Calculated properties

According to LAK on r²SCAN geometries, S-substituted SnO2 (P42/mnm, 1.04% of the O sublattice, dopant concentration 5.7×10²⁰ cm⁻³) (neutral dopants in periodic images, cell of undoped host at r2SCAN, Cs, no SOC) (remark: not checked against measurements; another form is close in energy, and other methods may prefer it) has a computed mean height above the valence band edge of the impurity band in the forbidden gap of 0.35 eV, a computed E_bottom(in-gap impurity band) − EV of 0.34 eV, a computed upper edge of the in-gap impurity band relative to the VBM of 0.37 eV, a fractional occupancy f of the in-gap impurity band of 100 %, a dopant (S) contribution to the in-gap defect band of 46 % and a combined contribution of the sites adjacent to the S dopant to the in-gap defect band of 3 %.

At the DFT-PBEsol level, (Zn, Ge)-codoped w-AlN with Zn on 12.5% and Ge on 12.5% of cation sites (zero external stress, single Al36Zn6Ge6N48 SQS cell, concerted ferroelectric switching via layered hexagonal geometry) (remark: not checked against measurements) shows a polarisation switching barrier of 263.6 meV per formula unit, an energy offset of the reversed-polarization state from the starting state, without dopant migration of -3.3 meV per formula unit and a half of the polarisation reversal 2P_s along the c-axis of 134.9 μC/cm2.

According to r²SCAN+rVV10, a tetragonal P4mm PbZr0.5Ti0.5O3(001) ferroelectric capacitor with Ni(001) electrodes under short-circuit boundary conditions (16 cation planes thick, ending in (Zr,Ti)O2 below and PbO above, ordered alloy, fcc Ni strained to fit the film, single domain, polarized away from the top interface, planes counted from the interface that the polarization points away from) (remark: not checked against measurements; an interface reacted) has a mean net Bader charge on the cations of cation layer 13 of 1.40 e, a mean net Bader charge on the cations of cation layer 14 of 2.46 e, a mean net Bader charge on the cations of cation layer 15 of 1.35 e and a mean net Bader charge on the cations of cation layer 16 of 2.16 e.

According to HSE06 on r²SCAN geometries, an O atom (bonded to 1 In, 1 Ga and 1 Zn; to 2 In, 1 Ga and 1 Zn without the defect; 3.37 Å from the defect) at an O vacancy holding two H (charge 0; as two H on metals; the missing O was bonded to 4 In; nearest metals In at 2.1 Å, In at 2.2 Å, In at 2.4 Å, In at 2.6 Å and In at 3.8 Å) in amorphous In-Ga-Zn oxide (In:Ga:Zn = 3:1:1) (remark: such values missed their lab check; a learned potential made the glass; the structure isn't a minimum in HSE06) has a ¹⁷O C_Q of 4.64 MHz.

According to DFT-HSE06, interstitial H in amorphous In-Ga oxide (In:Ga = 2:1) (180-atom sample no. 3, Fermi level at the conduction band minimum, against ½H2) (remark: a learned potential made the glass; the activation energy is too high, to judge by measurements) has a formation energy of the most stable site plus percolation barrier for migration, charge +1 of -0.07 eV.

According to r²SCAN-D4/SMD//B3LYP-D4, silicon cluster Si(SiH3)2(OH)-H: Si-H cleavage by aqueous HF2⁻ with NH4⁺ (microsolvated by 3 additional H2O, c(preassociated etchant) = 1 mol/L, associative path) (remark: this method missed its lab check; the change with temperature is unreliable) has a log10 of the Eyring rate constant per bond (s⁻¹) at 80 °C and 1 M preassociated etchant of 3.1.

At the r²SCAN+rVV10 level, a V_S–2H complex near the a-HfO2/monolayer MoS2 interface (z = 1.5 Å into the MoS2 monolayer, with z = 0 at interface 1) (remark: one site in one model; not checked against measurements) shows a total energy gain from adding 2 free H atoms, charge state -2 throughout of 4.77 eV.

According to DFT-r2SCAN, cleavage fracture on (001) planes in ZrO2 (P42/nmc, No. 137) (tetragonal structure, cut between atomic planes 0.56 Å apart, O-terminated on both sides) (remark: on a k-mesh that may miss the band edges) has a computed energy gap Eg with the separation across the cleavage plane rigidly increased by 0.15 Å of 4.34 eV, a computed energy gap Eg with the separation across the cleavage plane rigidly increased by 0.3 Å of 4.09 eV, a computed energy gap Eg with the separation across the cleavage plane rigidly increased by 0.45 Å of 3.94 eV, a computed energy gap Eg with the separation across the cleavage plane rigidly increased by 0.6 Å of 3.87 eV, a computed energy gap Eg with the separation across the cleavage plane rigidly increased by 0.8 Å of 3.86 eV and a computed energy gap Eg with the separation across the cleavage plane rigidly increased by 1.05 Å of 3.90 eV.

According to r²SCAN+rVV10, polar orthorhombic (Pca21) Hf0.5Zr0.5O2 with Ti on 12.5% of the cation sites ((001) film at -2% biaxial strain, one quasi-random Hf14Zr14Ti4O64 cell, single domain, axis 1 the long one and 3 along the polarization as counted from fluorite) (remark: not checked against measurements) has a C44 of 92 GPa, a C55 of 100 GPa and a C66 of 148 GPa.

At the DFT-r2SCAN level, an O vacancy near the interface of SiO2 on polar Al0.25Ga0.75N surfaces (1.0 Å into amorphous SiO2 from interface 1 (metal-polar Al0.25Ga0.75N(0001)/SiO2)) (remark: one site in one model; one charge is only metastable; the same calculation in HSE06 missed its lab check) shows a (0/-2) charge transition level above the VBM of Al0.25Ga0.75N of 3.35 eV.

According to harmonic transition-state theory on rev-vdW-DF2, decomposition of adsorbed SiFCH3 to adsorbed CH3 and adsorbed SiF on Co/Si-terminated CoSi2(110) (remark: this method missed its lab check on barriers) has a log10 kf(200 °C) in s⁻¹ of 2.6, a log10 kf(300 °C) in s⁻¹ of 4.3, a log10 kf(400 °C) in s⁻¹ of 5.4 and a log10 of the reverse reaction rate per site in s⁻¹ at unit coverages and 300 °C of 3.4.

According to harmonic transition-state theory on RPBE//rev-vdW-DF2, the reaction AlH3(N(CH3)3)* → AlH3* + N(CH3)3* on Al-terminated Al3Ti(110) precovered with 3.6 CH3CH(CH3)O per nm² (slab area 1.4 × 10⁻¹⁴ cm² per cell) (remark: the layer rearranges into a higher form than its reference, and a lower one may exist; the barrier may be far too high, as the top wasn't joined to the reactant; no saddle, as the path falls straight to the products; may be too fast, as any rise to the separated fragments isn't counted) has a log₁₀ of the reaction probability per gas-surface collision at 300 °C, without blocking by the layer of -18.8.

According to optB88-vdW//rev-vdW-DF2, atomic N adsorbed on Ru(0001) precovered with 2.9 tmm per nm² (1.02 nm² cell, tmm: trimethylenemethane) (remark: the same calculation in rev-vdW-DF2 missed its lab check on clean surfaces) has an E_f (vs. NH3(g), H2(g)) of -0.10 eV and an adsorption energy penalty vs. the clean surface (positive = weaker binding) of 0.28 eV.

At the DFT-r2SCAN level, an O atom (bonded to 3 Ga; 2.65 Å from the defect) at interstitial H (charge -1; as H on metal; nearest metals Ga at 1.5 Å, Ga at 3.0 Å, Ga at 3.0 Å, Ga at 3.2 Å and Ga at 3.3 Å) in amorphous In-Ga-O with In:Ga = 1:5 (remark: not checked against measurements; a learned potential made the glass; usually not the lowest form at this charge; without the cell's charged background, about 0.2 eV higher per unit of positive charge; with the core hole its sign may differ) shows an initial-state ΔBE(O 1s) vs. the O mean in the defect-free film of 0.13 eV and an initial-state oxygen 1s core-electron binding energy minus that of the same atom without the defect of -0.19 eV.

At the rev-vdW-DF2//r²SCAN+rVV10 level, the reaction O-Al(iBu)2* + H → O-Al(iBu)* + isobutane (ligand's removal by a hydrogen atom; following O-H* + Al(iBu)3 → O-Al(iBu)2* + isobutane; the grafted Al is bonded to one O and one OH of the surface) on (101)-oriented alpha-cristobalite SiO2 with a silanol number of 4.9 OH/nm2 (all single silanols) (simulation box cross-sectional area: 1.63 nm2) (remark: not checked against measurements; no other adsorption site was searched) shows an initial-state adsorption energy ΔE_ads (negative if energetically favourable) of -0.11 eV.

According to DFT-HSE06, the tin–manganese complex (SnGa–MnGa) in hexagonal GaN (μ_tot(q = +1) = 4 μB, μ_tot(q = 0) = 5 μB) has a transition level ε(0/+) measured from the VBM of 1.22 eV and a transition level ε(0/+) measured down from the CBM of 1.99 eV.

According to r²SCAN+rVV10, a shorted capacitor of wurtzite Al0.67Sc0.33N (0001) between Mo(110) electrodes (8 cation planes thick, ordered alloy with zigzag chains of the rarer cation, bcc Mo strained to fit the film, abrupt single-domain model, with Pt in place of the metal of the electrode's first plane at its top interface, polarized toward the top interface, planes counted from the interface that the polarization points away from) (remark: not checked against measurements; an electrode reconstructed) has a mean net Bader charge on the cations of cation layer 7 of 2.22 e and a mean net Bader charge on the cations of cation layer 8 of 2.17 e.

At the binary-encounter-Bethe (BEB) theory on G0W0 levels//ωB97X-D3(BJ) level, gaseous AuMe (name: methylgold) (remark: not checked against measurements) shows a total electron ionization cross section at 10 eV of 0.124 Å², a total electron ionization cross section at 12 eV of 0.771 Å², a total electron ionization cross section at 15 eV of 2.23 Å², a total electron ionization cross section at 20 eV of 4.68 Å², a total electron ionization cross section at 30 eV of 7.78 Å² and a total electron ionization cross section at 50 eV of 10.1 Å².

According to ωB97M-V/SMD//B3LYP-D4, H2PO4⁻ attack on a TaO(OH)2-OTaO(OH)2 cluster representing Ta2O5 with Ta–O bond rupture in aqueous medium (1 M etchant, 3 more waters treated explicitly, bond from the metal to the incoming group forms first) (remark: this method missed its lab check; the metal has fewer neighbors than in many solids, so may react far more easily than its film; the metal may hold too few waters; ωB97M-V's barriers on metals are below measured ones; forms with a further bridge, which can be much lower, were left out) has a largest free energy barrier at 25 °C measured from the reactants or any preceding on- or off-pathway minimum of 60.1 kJ mol⁻¹ and a common logarithm of the transition-state theory (TST) rate per bond per second in 1 molar etchant at 25 °C of 2.3.

According to optB88-vdW//rev-vdW-DF2, the reaction cyclo[CH2CH2CHCHCH]* → CpH* + H* on Al-terminated Ni2Al3(10-11) (remark: not checked against measurements) has a ΔrE for separately adsorbed species of 0.01 eV.

According to HSE06 on r²SCAN geometries, In-site-doped InSb (F-43m) with 4.5×10²⁰ Si atoms per cm³ (3.12% of that sublattice) (neutral dopant repeated periodically, cell clamped at the dopant-free r2SCAN+rVV10 lattice, SO coupling ignored) (remark: not checked against measurements) has an impurity scattering potential for electrons (rms matrix element times cell volume) at q = 0.83 Å⁻¹ and 0.74 eV from the conduction band edge of 260 eV Å³.

At the PBEsol on r²SCAN+rVV10 geometries level, a zero-bias junction of w-AlN(0001) with Ni-terminated NiSi2(001) on both sides (8 cation planes thick, fluorite-type NiSi2 strained to fit the film, abrupt single-domain model, polarized from bottom to top, with one N vacancy in the outermost layer at the top interface, one per 75 Å², neutral cell) (remark: not checked against measurements; an electrode reconstructed) shows a ΔE_vac (ref. N2, 0 K, uncorrected) of 3.17 eV.

At the r²SCAN+rVV10 level, an O atom (in C7H12HfNO; bonded to H and Hf, and to Hf of the surface) of the adsorbed product of the step O-Hf(C5H5)(NMe2)2* + H2O → O-Hf(C5H5)(NMe2)(OH)* + HNMe2 (earlier: HfCp(NMe2)3 binds at O-H and loses NMe2 as HNMe2) on HfO2 (amorphous, 6.7 surface OH per nm²) (surface coverage 0.84 nm⁻²) (remark: one small patch, and a learned potential made the glass; the product may have lower forms) shows a d_O-H of 0.96 Å, a d_O-Hf of 2.09 Å, an adsorbate–surface O–Hf bond length of 2.17 Å and a vertical offset Δz from the highest non-H atom of the pre-adsorption surface of -0.9 Å.

According to DFT-HSE06, the sulfur–oxygen complex (SC–OC) in 4H-SiC (charge-state-specific ground-state geometry) (remark: not checked against measurements) has a change in defect formation energy at -1.5% volumetric strain under hydrostatic deformation, charge state 0 of 313 meV, a change in defect formation energy at +1.5% volumetric strain under hydrostatic deformation, charge state 0 of -313 meV, a strain-induced shift in formation energy under +2% in-plane biaxial strain on (001), charge state q = 0 of -1183 meV, a ΔE_form (-1% strain, uniaxial stress ∥ [100], q = 0, most stable orientation) of 110 meV and a ΔE_form (+1% strain, uniaxial stress ∥ [100], q = 0, most stable orientation) of -258 meV.